Mo3Se5S, two-dimensional crystal, ε_biax = +1.5% in plane / HSE06 hybrid DFT (remark: doubtful) / ionization potential 6.00 eV
MoSe2, sheet / r2SCAN meta-GGA / ionization potential 5.51 eV
Sb2SeTe2, two-dimensional crystal, uniaxial strain of +2% parallel to the shortest primitive vector / HSE06@PBE / ionization potential 5.29 eV
PbI2, sheet / HSE06@PBE / ionization potential 6.73 eV
MoS2, two-dimensional crystal, uniaxial ΔL/L_0 = -1.6% along the in-plane direction orthogonal to a shortest lattice vector / DFT (PBEsol) / ionization potential 5.91 eV
Ge4NH4I, two-dimensional crystal / r2SCAN meta-GGA (remark: doubtful) / ionization potential 4.79 eV
SnSe, two-dimensional crystal / r2SCAN meta-GGA / ionization potential 4.26 eV
Ga3Se2S, two-dimensional crystal, ε_biax = -1.5% in plane / HSE06@PBE / ionization potential 6.50 eV